According to r2SCAN+rVV10, the Bi$_{\mathrm{Te}}$ defect (site 2 of 2) in Al$_{2}$CaTe$_{4}$ (Cccm) (1/16 substitution) has a substitution energy E$_{sub}$ of 2.13 eV.
According to r2SCAN-L, the P$_{\mathrm{Se}}$ defect in Cd$_{2}$HgS$_{2}$Se (Imm2) (1/5 substitution) (remark: doubtful: it includes the strain energy of another functional's geometry) has a substitution energy E$_{sub}$ of 1.86 eV.